Computed values

compound & space group & system & experimental value & theory & low-frequency dielectric constant \\
\hline
Al1 In3 P4 & P-43m & +2.4% biaxial strain parallel to (001) & - & r2SCAN & 12.1 \\
Ag2 Ge1 K2 Se4 & Fddd & - & - & r2SCAN & 12.0 \\
Al4 As1 P3 & P-4m2 & +0.75% biaxial strain parallel to (001) & - & PBE & 10.8 \\
tetragonal BaO2 & I4/mmm & +0.8% biaxial strain parallel to (100) & unstrained BaO2 (C11, I4/mmm): static permittivity = 10.7 (at 2 MHz) & PBEsol & 16.5 \\